Simulation summary

r²SCAN+SOC run on HfAuIn in I4/mmm finished: density of states within about 0.2 eV of the Fermi level = 0.255 states/eV per atom
rMS-RPBEl run on cubic Ba₂HfNbO₆ in #225 finished: density of states within about 0.4 eV of the Fermi level = 0.248 states/eV per atom
hybrid DFT (HSE06) run on Ba2Sr7 in P-3m1, (0001) surface, 12.3 Å film finished: calculated band gap = 0.0 eV
MS0 run on tetragonal SrIr₄In₆ in #121 finished: density of states within about 0.4 eV of the Fermi level = 0.663 states/eV per atom